Within r2SCAN meta-GGA, Zr substituting for Al at the Σ5 (210)[001] symmetric tilt grain boundary in CsCl-type NiAl (zirconium at an areal density of one atom per 0.37 nm² of interface, tensile loading normal to the interface at 0 K, transverse lattice held constant, 88-site bicrystal with a minimum width of 5.7 Å and interfaces 14 Å apart, strain based on the impurity-free bicrystal's length) is found to have a distance between the Al-Ni neighbours that the load stretches most (at 0% strain) of 2.84 Å and a largest void radius r_void to the nearest atomic center at ε = 0% of 2.0 angstrom.